La2RhIr3Sn4 intermetallic in P-4m2 / DFT-r2SCAN / electric field gradient (EFG) Vzz at rhodium nuclei: -0.48 ×10²¹ V/m²
β-mercury(II) chromate / DFT-r2SCAN / conduction-band polaron mass: 4.5 m₀
Nb6MnGa2 in P-62m / r2SCAN+SOC / local orbital moment on Mn for spin quantisation along the c axis: 0.005 μ_B / manganese orbital moment m_orb for S ∥ a: 0.002 μ_B
NiHf2S4 (nickel hafnium sulfide) in Cm / HSE06+SOC / intrinsic carrier conc. (T = 600 K): 2.6e+16 cm⁻³ / intrinsic carrier conc. (T = 900 K): 9e+17 cm⁻³
silver(I) cyanate (AgOCN) in P21/m / r2SCAN+rVV10 / constant-volume heat capacity at 50 K: 30.8 J/(mol K) / constant-volume heat capacity at 100 K: 46.8 J/(mol K) / constant-volume heat capacity at 200 K: 62.8 J/(mol K) / constant-volume heat capacity at 298 K: 71.6 J/(mol K) / constant-volume heat capacity at 600 K: 84.4 J/(mol K) / constant-volume heat capacity at 1000 K: 91.6 J/(mol K)
chalcopyrite BeSiN2 in I-42d, P on Si's site, in the growth that favours it most / r2SCAN with HSE06 band edges / E_form (EF at midgap): -0.48 eV
orthorhombic HfGe2(001) on trigonal GeO2(10-10) / r2SCAN+rVV10 with HSE06 band edges (remark: this method failed a lab check: a barrier's change between two metals on one substrate) / n-type SBH: 1.52 eV / p-type SBH: 3.91 eV
Rb2LiAlBi2 in Ibam, holes / HSE06+SOC / Seebeck coefficient at 300 K and a carrier concentration of 1e+21 cm⁻³: 29 μV/K
SrYCuS3 (strontium yttrium copper sulfide) in Cmcm / DFT-r2SCAN / polaron-renormalized hole effective mass: 1.5 m₀
Sr8Rh3IrO16 (strontium rhodium iridium oxide) in I-4 / DFT-r2SCAN / Fermi-level DOS including spin-orbit effects: 0.28 per eV per atom
hexagonal V2AlC(0001) on orthorhombic FeSe2(001) / r2SCAN+rVV10 with HSE06 band edges (remark: this method failed a lab check: a barrier's change between two metals on one substrate) / n-type SBH: 0.66 eV / p-type SBH: 0.89 eV
At2Mn in P-3m1 / r2SCAN+SOC / magnetic anisotropy constant K: 0.23 MJ/m³ / magnetocrystalline energy: 0.16 meV per magnetic atom
Sr2BN2F in Pnma, N on F's site, in the growth that favours it most / r2SCAN with HSE06 band edges (remark: further charges may be stable) / formation energy at the VBM for charge state +3: 1.17 eV
Sr3Cu2Zn2As4 (strontium copper zinc arsenide) in P-3m1 / GW (G₀W₀@HSE06) / calculated bandgap: 0.8 eV
Fe2Ni3Rh intermetallic in Cmmm / r2SCAN+SOC / local orbital moment on Fe for spin quantisation along the c axis: 0.058 μ_B / local orbital moment on Rh for spin quantisation along the c axis: 0.056 μ_B / μ_orb of Fe (spins ∥ b): 0.052 μ_B / μ_orb of Rh (spins ∥ b): 0.054 μ_B
Ca3Pu2ZrN6 (calcium plutonium zirconium nitride) in C2/m / DFT-r2SCAN / 6d orbital population per Pu atom (occupied states): 1.7 / DOS-weighted average of E − E_VBM over occupied Pu 6d states: -3.18 eV / 5f orbital population per Pu atom (occupied states): 4.9 / DOS-weighted average of E − E_VBM over occupied Pu 5f states: -1.29 eV / 4d orbital population per Zr atom (occupied states): 2.1 / DOS-weighted average of E − E_VBM over occupied Zr 4d states: -3.07 eV
CuScS2 (copper scandium sulfide) in C2/m / DFT-r2SCAN / polaron-renormalized hole effective mass: 0.91 m₀
SrScAu2Ga2 intermetallic in P-3m1, 197Au Mössbauer effect / DFT-r2SCAN / quadrupole splitting ΔEQ of Au: 3.15 mm/s / electric field gradient (EFG) Vzz at gold nuclei: 29.7 ×10²¹ V/m² / Au quadrupolar asymmetry parameter ηQ: 0.00
GaAlVF6 (gallium aluminum vanadium fluoride) in P312 / r2SCAN+U / single-axis rms displacement u_rms (Ga, 0 K): 0.064 angstrom / single-axis rms displacement u_rms (Al, 0 K): 0.050 angstrom / single-axis rms displacement u_rms (V, 0 K): 0.047 angstrom / single-axis rms displacement u_rms (F, 0 K): 0.067 angstrom
C9H5F3Hg in P212121 / r2SCAN+rVV10 / average Bader charge of C: 0.13 e / average Bader charge of H: 0.04 e
barium zirconium trisulfide in C2/m / r2SCAN+rVV10 shifted to the HSE06 gap / direct absorption coefficient at 589 nm: 19 per μm
BaCeAuTeSe2 in Cmcm / r2SCAN+rVV10 / electric field gradient (EFG) Vzz at gold nuclei: 5.67 ×10²¹ V/m² / Au quadrupolar asymmetry parameter ηQ: 0.89
SrAu2Bi2 intermetallic in I4/mmm / r2SCAN+rVV10 / electric field gradient (EFG) Vzz at gold nuclei: -25.1 ×10²¹ V/m² / Au quadrupolar asymmetry parameter ηQ: 0.00
TiPt2Zn in I4/mmm / DFT-r2SCAN / electric field gradient (EFG) Vzz at platinum nuclei: -3.22 ×10²¹ V/m² / Pt quadrupolar asymmetry parameter ηQ: 0.00
Au2SiSrTe4 in I222 / r2SCAN+rVV10 / size of the Au NMR quadrupolar coupling CQ: 472 MHz / highest nuclear quadrupole resonance frequency of gold: 236 MHz
orthorhombic PdGe(011) on rhombohedral CrGeTe3(0001) / r2SCAN+rVV10 with HSE06 band edges (remark: this method failed a lab check: a barrier's change between two metals on one substrate) / n-type SBH: 0.16 eV / p-type SBH: 0.39 eV
La6CuAs2 (lanthanum copper arsenide) in P-62m / r2SCAN+rVV10 / size of the As NMR quadrupolar coupling CQ: 11.9 MHz / highest nuclear quadrupole resonance frequency of arsenic: 5.97 MHz
AgMoO8S2 in C2/m / r2SCAN+U / calculated V(∂Eg^dir/∂V): 0.63 eV / volume dependence of the magnetic moment, ∂ln m/∂ln V: 0.00 / inverse volume compressibility: 31.3 GPa
Ce6IrBr10 (cerium iridium bromide) in P-1, 193Ir Mössbauer effect / DFT-r2SCAN / quadrupole splitting ΔEQ of Ir: 10.36 mm/s / electric field gradient (EFG) Vzz at iridium nuclei: 67.2 ×10²¹ V/m² / Ir quadrupolar asymmetry parameter ηQ: 0.05
rhombohedral Bi2Te3(0001) with an orthorhombic K2Se3(110) overlayer / r2SCAN+rVV10 with HSE06 band edges / valence band lineup (film measured from the substrate): 0.14 eV / conduction band lineup (film measured from the substrate): 1.54 eV
C14H17ClN2O3 in P-1 / r2SCAN+rVV10 shifted to the HSE06 gap / Abbe number (νd): 6.2
silver(II) pyrosulfate in P-1, at T = 300 K / DFT-r2SCAN / lattice thermal conductivity κL in the a direction: 1.3 W/mK / LTC along the b-axis: 1.4 W/mK / lattice part of the thermal conductivity along c: 1.5 W/mK